Computed values

| Compound | Symmetry | Functional | Result |
|---|---|---|---|
| Sr2ScHfAs4 | P2/m | r2SCAN+rVV10 | average Bader volume per Sr atom 19.0 Å^3; average Bader volume per Sc atom 11.4 Å^3; average Bader volume per Hf atom 14.6 Å^3; average Bader volume per As atom 33.4 Å^3 |
| HgRuF6 | P-1, No. 2 | r²SCAN | V_zz at the Ru nucleus 19.1 ×10²¹ V/m²; η_Q(Ru) 0.15; magnitude of C_Q(Ru) 213 MHz; highest nuclear quadrupole resonance frequency of ruthenium 63.5 MHz |